Computed values

[rev-vdW-DF2] CH2 adsorbed on Si-terminated PtSi(011) (axes b < a < c) precovered with 15.8 Si per nm², 1.58 nm² cell (remark: the search may have missed a lower arrangement of the layer): d_min(C–Si), adsorbate C to surface Si = 1.91 Å, intra-adsorbate C–H bond length = 1.10 Å
[rev-vdW-DF2] SiI2N(C(CH3)(NCH(CH3)2))(CH(CH3)2) adsorbed on Ni/Si-terminated NiSi(010) (axes b < a < c) (remark: some starts fell apart, so it may be short-lived): d_min(C–Si), adsorbate C to surface Si = 2.06 Å, d_min(N–Si), adsorbate N to surface Si = 1.77 Å, shortest adsorbate-surface Si-Si bond length = 2.33 Å, d_min(I–Ni), adsorbate I to surface Ni = 2.67 Å, largest C-C bond length inside the adsorbate = 1.54 Å, longest intra-adsorbate C-N bond length = 1.52 Å
[rev-vdW-DF2] CH3(ads) on Si-terminated t-WSi2(112) with preadsorbed Si (14.5 nm⁻²), 1.24 nm² cell (remark: the surface itself rearranges; an adsorbed state may be short-lived; the search may have missed a lower arrangement of the layer): d_min(C–Si), adsorbate C to surface Si = 1.89 Å, intra-adsorbate C–H bond length = 1.10 Å